- (100) Nd11Ir4Tl9 surface (No. 65): r²SCAN work function 2.78 eV